First-principles data

Calculations on Sr4Mg4GaSn3 [Pm] with HSE06 (remark: doubtful: it includes the strain energy of another functional's geometry) yield a mixing energy relative to SrMgSn and SrMgGa in the Pnma structure of 4.133 meV atom⁻¹.
With LDA, we obtain for SnGaMg2Sr2 [Pmc21, #26] (remark: doubtful: it includes the strain energy of another functional's geometry) a mixing energy relative to SrMgSn and SrMgGa in the Pnma structure of 7.332 meV atom⁻¹.